First-principles data

Formula; Symmetry; Method; Result
C4Cl3CoO4Pb; R3, #146; r2SCAN+D3(BJ); "ρ 3.074 g/cm³; avg. NN distance r_NN 1.588 Å; unit-cell edge length a 9.917 Å; unit-cell edge length c 9.219 Å; average distance from the Pb site to its 4 nearest neighbors 2.482 Å"
W4NiGaS8; F-43m, #216; DFT (PBEsol); "ρ 7.855 g/cm³; avg. NN distance r_NN 2.225 Å; unit-cell edge length a 9.821 Å; average distance from the W site to its 6 nearest neighbors 2.455 Å"
Fe4Pd3; I4/mmm, #139; DFT (PBEsol); "ρ 9.938 g/cm³; avg. NN distance r_NN 2.616 Å; unit-cell edge length a 2.645 Å; unit-cell edge length c 25.92 Å; average distance from the Pd site to its 8 nearest neighbors 2.642 Å"
Rb2PbBr4; C2/m, #12; r2SCAN meta-GGA; "ρ 4.415 g/cm³; avg. NN distance r_NN 3.161 Å; unit-cell edge length a 13.84 Å; lattice constant b 4.542 Å; unit-cell edge length c 9.334 Å; ∠(a, c) of the conventional cell 116.6 deg"